Computed values

formula; space group; case; functional; remark; result
H-for-O substitution in the amorphous Al2O3 layer of an Ru(0001)-electrode stack; -; in amorphous Al2O3, 8.1 Å from the outermost electrode layer at interface 1, site with 3 Al nearest neighbours, areal density 10.5×10¹³ cm⁻²; r2SCAN; "one site in one model; includes another atom's leaving its site; includes a wider rearrangement of the stack; not checked against measurements"; defect formation energy, EF set by the metal electrode, μ from the total energies of the H2 and O2 molecules 2.41 eV
product complex of the gas-phase protolysis Ta((CH3)3CN)(N(CH3)2)3 + H2O2 → Ta((CH3)3CN)(N(CH3)2)2(OOH) + HN(CH3)2; -; multiplicity = 1; r2SCAN-D4//ωB97X-D3(BJ); not checked against measurements; ΔH(298 K) relative to separated reactants -133.7 kJ mol⁻¹
tetragonal MoSi2 (molybdenum disilicide); #139; cleavage along a (001) plane doped with Si at Mo sites, C11b structure, Si coverage 2.44 nm⁻² (1 per 4 primitive cells of the plane), charge-neutral cell, cleaved across a 1.33 Å interplanar gap, Si-terminated on both faces; RPBE on rescaled r2SCAN geometries; not checked against measurements; "rigid ΔW_sep per Si atom (doped minus pure crystal) -2.35 eV; peak cohesive stress in unrelaxed cleavage, approximated by the stress at r2SCAN's peak-stress opening 25.8 GPa; estimated change in peak cohesive stress (σ_max − σ_max,pure)/σ_max,pure at the r2SCAN peak-traction opening -19.9 %"
monoclinic gallia; -; Hf on the Ga site complexed with H in an interstitial position, Ga site (6 × O, 1.94–2.07 Å), q = 0; r2SCAN; -; "Bader charge on a single Ga atom at 3.0 Å from the defect centre 1.90 e; O Bader charge averaged over 2 atoms located 3.1 Å from the center of the defect -1.33 e; Bader charge on a single Ga atom at 3.5 Å from the defect centre 2.00 e; O Bader charge averaged over 2 atoms located 3.5 Å from the center of the defect -1.31 e; Bader charge on a single Ga atom at 3.9 Å from the defect centre 2.00 e; Bader charge on a single Ga atom at 4.2 Å from the defect centre 1.99 e"
intermediate in the aqueous oxidation of the Ge-Ge bond of Ge(OH)2-Ge on an edge of a ten-atom cage cut from germanium and capped with H, as on a (100) face (a cluster model of germanium) by HO2⁻; -; "3 further explicit waters, etchant at 1 mol/L, multistep oxidation; at this point: adduct"; ωB97M-V/SMD//B3LYP-D4; -; "Wiberg bond index of the Ge–Ge bond to the leaving group 0.89; IAO net charge q(Ge) of the central atom 0.95 e; leaving-germanium IAO charge 0.00 e"
ferroelectric SBT; -; Au in an interstitial position; r2SCAN with HSE06 band edges; "a further charge may be stable; a lower state may be missing"; "max. stable charge state q 5 e; lowest thermodynamically stable charge state -1 e"
amorphous In-Ga-Zn oxide (In:Ga:Zn = 1:1:2); -; "O atom (bonded to 2 In and 2 Zn; 3.31 Å from the defect) at interstitial H (charge -1; as a hydroxyl; nearest metals Zn at 2.5 Å, Zn at 2.5 Å, Zn at 2.7 Å, Ga at 2.8 Å and In at 3.1 Å)"; r2SCAN; "not checked against measurements; a learned potential made the glass; it may ionize in a larger cell; metals trap two of the electrons, and in HSE06 such forms are almost never as stable as charge +1; includes a lasting rearrangement of the glass; without the cell's charged background, about 0.2 eV higher per unit of positive charge; with the core hole its sign may differ"; "initial-state O 1s core-level shift (CLS) from the mean O binding energy in the defect-free film 0.00 eV; initial-state ΔBE(O 1s) vs. the same atom without the defect -0.03 eV"
aqueous [TaO(C2H3O2)2(OH)2(H2O)]⁻; -; "octahedral, singlet, ligand bound by 2 carboxyl O; ligand, in any protonation state: acetate"; B3LYP-D4/C-PCM with 12 explicit outer waters; -; "average distance from tantalum to the coordinated carboxyl oxygen 2.180 Å; average Ta–O distance to the oxo ligands 1.788 Å; d_avg(Ta–OH) 1.957 Å; mean bond length ⟨Ta–Ow⟩ 2.197 Å; count of donated hydrogen bonds to outer-sphere water 2; nHB accepted from outer-shell waters 7"
the reactant complex of the gas-phase abstraction RhH(PF3)4 + OH → Rh(PF3)4 + H2O; -; doublet; ωB97M-V//ωB97X-D3(BJ); not checked against measurements; ΔH(298 K) relative to separated reactants -6.4 kJ mol⁻¹
amorphous phase of La2Si2O7; -; reaction Si-O + HCl → Si-Cl + H-O of one molecule with one Si-O bond, product of attack on a representative 1.66 Å Si–O bond, attacked Si initially coordinated by 4 O, leaving O by 2 Si at 118° to that bond; r2SCAN+rVV10; "a learned potential made the glass; other bonds change too; the molecule splits at another bond first"; "net atomic charge on the attacked Si (Bader) 3.14 e; q_Bader(leaving O) -1.50 e; QTAIM charge of the molecule's Cl atom -0.77 e; QTAIM charge of the transferred H atom 0.68 e"
the aqueous cleavage of the Si-N bond of Si(OH)3-NHSiH3 (a cluster model of silicon nitride) by H3PO4; -; no further explicit waters, etchant at 1 mol/L, associative path; DLPNO-CCSD(T)/CBS//B3LYP-D4 plus ωB97M-V/SMD solvation; this method missed its lab check; "ΔG of the reactant complex vs. separated reactants (25 °C) 21.0 kJ mol⁻¹; Gibbs energy of activation Δ‡G for TS1 measured from the isolated reactants (formation of the Si-O bond, 25 °C) 34.8 kJ mol⁻¹; Gibbs free energy of the intermediate (adduct) relative to the separated reactants at 25 °C -5.2 kJ mol⁻¹; free energy of the second transition state (Si–N bond breaking) relative to the isolated reactants at 25 °C 7.6 kJ mol⁻¹; Gibbs energy ΔG of the post-reactive complex relative to the reactants at infinite separation (25 °C) -43.7 kJ mol⁻¹"
α-quartz SiO2; P3221; P on Si's site next to P on Si's site, net spin 0 μB at charge +2 and 1 μB at charge +1; DD-r2SCAN; "one charge is never the lowest (negative U); the pair isn't bound at some charges; one vibration describes it poorly; from an extrapolated curve; such barriers missed their lab check, and real ones can be far lower"; "height of the crossing point above the initial-state minimum in the configuration coordinate diagram, electron capture at q = +2 0.00 eV; nonradiative electron capture barrier in the Marcus approximation, charge state +2 before capture 0.00 eV; hole capture barrier from Marcus theory (initial charge state +1) 0.31 eV"